Calculations on the 90° Shockley partial in BP in F-43m (Burgers vector 1/6⟨112⟩, line along ⟨110⟩, glide plane (111), core structure: glide set, with the double-period reconstruction, dipole array with cores 16 Å apart) with r2SCAN (remark: not checked against measurements) yield a shortest B-P bond length at the B core of 1.90 Å, a max. B-P bond length, B core of 2.10 Å and a length of the B-B bond at the B dislocation core of 1.84 Å.